Simulation summary

monoclinic Cs2TlGeTe4 (C2, no. 5) by HSE06 hybrid DFT → calculated minimum vertical gap between the valence and conduction bands 0.95 eV
monoclinic Zr2GeO2 (P21/m, no. 11), spin polarisation off by r2SCAN meta-GGA → mean atomic volume 14.8 A^3/atom
trigonal Sc2Mg3Co3 (P-3m1, no. 164) by r2SCAN meta-GGA (remark: the magnetic order is undecided) → maximum local magnetic moment 1.70 Bohr magnetons, magnetisation μ_0M 0.27 T, modulus of the electron spin polarization P(E_F) 27 %, lowest energy among non-FM spin configurations, referenced to FM 2 meV per magnetic atom
tetragonal NiSiBO4 (I-4, no. 82) by r2SCAN+U → mean atomic volume 9.8 A^3/atom
monoclinic CaRuO5 (P21/c, no. 14) by r2SCAN meta-GGA → formation energy from the elements -1.50 eV atom⁻¹
BaVAg6 (Pm) by r2SCAN meta-GGA → ρ_calc 8.22 g/cm^3, energy relative to the most stable decomposition products 62 meV/atom, cohesive energy E_c 3.05 eV atom⁻¹, electronic DOS g(E_F) 0.47 per eV per atom
monoclinic Ba2Sc2Se5 (C2/c, no. 15) by r2SCAN meta-GGA → mean atomic volume 29.8 A^3/atom
rhombohedral Ca5CAs2 (R-3m, no. 166) by r2SCAN meta-GGA → net magnetization 0.00 μ_B/atom
triclinic MoNSeO7 (P-1, no. 2) by r2SCAN+rVV10 → ρ_calc 3.83 g/cm^3, energy relative to the most stable decomposition products 13 meV/atom, cohesive energy E_c 4.46 eV atom⁻¹
cubic NaFeCr4S8 (F-43m, no. 216), (100) surface by r2SCAN meta-GGA → surface energy γ 0.49 J m-2
monoclinic CaNF (C2/m, no. 12) by r2SCAN meta-GGA → net magnetization 0.00 μ_B/atom
monoclinic NiCoSeS3 (P21, no. 4) by r2SCAN meta-GGA → mean atomic volume 15.4 A^3/atom
rhombohedral CoGeS4 (R-3m, no. 166) by r2SCAN+rVV10 (remark: the magnetic order is undecided) → net magnetization 0.04 μ_B/atom
monoclinic BaLa3O3 (Pm, no. 6) by r2SCAN meta-GGA → mean atomic volume 26.0 A^3/atom
orthorhombic LiMgH3 (Pmma, no. 51) by r2SCAN meta-GGA → calculated minimum vertical gap between the valence and conduction bands 3.32 eV
rhombohedral GaCl3 (R-3c, no. 167) by r2SCAN meta-GGA → shear modulus of elasticity 28 GPa, Young's modulus 68 GPa